We ran r2SCAN on Zn3Cd4S2Se5 (R3m) and found that its length of lattice vector a is 3.851 angstrom, its lattice parameter c is 66.79 angstrom, its crystal density is 6.418 g cm⁻³ and its mean nearest-neighbor separation is 2.708 angstrom.
We ran PBEsol+DMFT on Al7Ni5 (Amm2) and found that its largest persistent d-electron local moment in the paramagnet is 0.056 μ_B, its largest equal-time local magnetic moment of any d shell is 0.978 μ_B and its quasiparticle mass enhancement is 1.169.